Calculated properties

| formula | case | functional | remark | result |
|---|---|---|---|---|
| monoclinic HfO2 | S at the O position, O sublattice position coordinated by 3 Hf atoms, mean separation 2.08 Å, total spin magnetization 0 μB (charge state +2), 1 μB (charge state +1) | DD-r²SCAN | it has rearranged away from the named sites; a lower electronic state was found; one charge is never the lowest (negative U); such values missed their lab check | vertical luminescence energy for conduction-band electron capture, initial defect charge +2 1.34 eV; optical ionization energy (vertical) for electron detrapping from charge +1 6.17 eV |
| β-Si3N4 | pair made of P at the Si position and H in an interstitial position, spin magnetic moments of 1 and 0 μB in charge states -1 and -2, respectively | r2SCAN | it has rearranged away from the named sites; one charge is never the lowest (negative U); such energies were too low in their lab check | vertical luminescence energy for conduction-band electron capture, initial defect charge -1 0.27 eV; optical ionization energy (vertical) for electron detrapping from charge -2 2.71 eV; classical (Franck-Condon) emission energy for radiative hole capture at charge -2 2.28 eV; vertical photoionisation energy for hole release from charge state -1 4.72 eV |